We ran r2SCAN meta-GGA on the Ti-terminated C49 TiSi2(010) / 7 atomic planes of N-terminated rock-salt TiN(111) / Ti-terminated C49 TiSi2(010) junction (listed from the bottom up, matched at 3:5:3 surface cells, strained by up to 2.2%, close-packed rows parallel) (remark: an idealized interface; a lower structure may exist) and found that its d_interlayer (bottom TiSi2/TiN) is 1.26 Å, its closest Si-N approach between the lower TiSi2 and the TiN is 1.77 Å, its closest Si-Ti approach between the lower TiSi2 and the TiN is 3.01 Å, its closest Ti-N approach between the lower TiSi2 and the TiN is 2.01 Å and its shortest Ti-Ti distance (between the lower TiSi2 and the TiN) is 2.85 Å.
We ran r2SCAN meta-GGA on the bcc W(110) / CsCl-type RuSi(110) junction (listed from the bottom up, matched at 11:6 surface cells, strained by up to 2.1%, each crystal's close-packed rows turned from the last one's by 9°) (remark: an idealized interface) and found that its interface interlayer spacing, W below, RuSi above is 2.30 Å, its closest W–Si contact across the lower W/upper RuSi interface is 2.47 Å and its closest W–Ru contact across the lower W/upper RuSi interface is 2.57 Å.